With DFT (r2SCAN), we obtain for CuYZn(10-10) [P-62m, #189] (6.1 Å slab) a vacuum work function of 3.02 eV.
With hybrid DFT (HSE06), we obtain for a neutral vacant Te site (next to 2 Cd and 2 Pb) in Cd5PbS3Te3 [Cm, #8] (36-atom supercell, elemental reference states) a formation enthalpy of 1.33 eV.
With HISS+SOC, we obtain for AlAs2Ga5P4(010) [Cm, #8] (5.8 Å slab) a calculated bandgap of 1.30 eV.
Calculations on C4HfMoTi2 [C2/m, #12] with DFT (PBEsol) (remark: without LO-TO splitting) yield an ω_max(Γ) of 715 cm-1.
With DFT-LDA, we obtain for Ge at the Ti position in AlB2-type B2Ti (1 out of 8) a DOS near EF (about ±0.4 eV) of 0.231 states/eV per atom.
Calculations on Ir at the Al position in H-phase AlCTi2 (doped with 25% iridium) with vdW-DF3-opt1 yield a DOS near EF (about ±0.4 eV) of 0.482 states/eV per atom.
With DFT (r2SCAN), we obtain for the (11-20) surface of CsGeBiBr6 [P312] (3.6 Å film) an electron affinity of 3.66 eV.
With DFT (r2SCAN), we obtain for a neutral vacant Y site (site 2 of 3) in La3S8Y5 [R-3m, #166] (32-atom supercell) a DOS near EF (about ±0.4 eV) of 0.420 states/eV per atom.
With r²SCAN+SOC, we obtain for CHf2Tl MAX phase a DOS near EF (about ±0.2 eV) of 0.251 states/eV per atom.
With DFT (PBEsol), we obtain for a (10-10) film of TaCrAlC (about 8 Å thick (on the ordered crystal's own axes), with Si for the outermost Al) (remark: doubtful) a vacuum work function of 4.31 eV.
Calculations on Be3Cd2Se3Te3Zn(10-10) [P31m, #157] (6.1 Å slab) with revTPSS yield a calculated lowest direct band-gap energy E_dir of 2.293 eV.
Calculations on the (10-10) surface of La6AlSb2 [P-62m] (22.0 Å film) with r²SCAN+D3(BJ) yield a vacuum work function of 2.81 eV.
With BEEF-vdW, we obtain for B4HfTa [P6/mmm, #191] (remark: doubtful) a DOS near EF (about ±0.4 eV) of 0.245 states/eV per atom.
Calculations on the (10-10) surface of LaIr [P63/mmc] (3.8 Å film) with hybrid DFT (HSE06) (remark: doubtful: it includes the strain energy of another functional's geometry) yield an E_surf of 1.13 J/m^2.
With DFT (r2SCAN), we obtain for Al4Ba2Ga3Zn [P-4m2, #115] a DOS near EF (about ±0.4 eV) of 0.271 states/eV per atom.
With DD-RSH-CAM+SOC, we obtain for Sb substituting for As in Li3YAs2 [C2/m] (1 in 8) a calculated largest gap near EF of 0.463 eV and a calculated E_gap (HOMO-LUMO) of 0.463 eV.
Calculations on Br6Tl2W(101) [I4/m, #87] (11.7 Å slab) with DFT (r2SCAN) yield an E_surf of 0.08 J/m^2.
Calculations on a neutral O interstitial in PbSn3Se4 [Cmmm] (32-atom cell, from the pure elements) with DFT-LDA (remark: doubtful: it includes the strain energy of another functional's geometry) yield a formation enthalpy of -0.87 eV.
With AM05, we obtain for a neutral Cl vacancy (3-fold site) in RbCa2Cl5 [Immm] (32-atom cell, from the pure elements) (remark: doubtful: it includes the strain energy of another functional's geometry) a formation enthalpy of 4.97 eV.
With HISS, we obtain for a neutral Al vacancy in a sheet of NaAlP2Se6 (40-atom cell) a VBM depth below vacuum of 6.39 eV.
Calculations on Mo5V4(110) [I4/mmm, #139] (12.9 Å slab) with r²SCAN+SOC yield a vacuum work function of 4.64 eV.
Calculations on La4O2Sn3Sr2(101) [I4/mmm, #139] (14.5 Å slab) with DFT (r2SCAN) yield a vacuum work function of 2.51 eV.
With TM, we obtain for ordered In0.8Ga0.2P0.8As0.2(100) [Imm2, #44] (8.2 Å slab) an electron affinity of 3.93 eV.
Calculations on Ta2Nb2Pt5 [Immm] with DFT (r2SCAN) yield a density of 17.23 g/cc, an average nearest-neighbour interatomic distance of 2.783 angstrom, an a of 3.848 angstrom, a lattice parameter b of 8.698 angstrom, a c-axis lattice parameter of 8.772 angstrom and a mean nearest-neighbour (NN) distance of tantalum for a coordination number of 12 of 2.864 angstrom.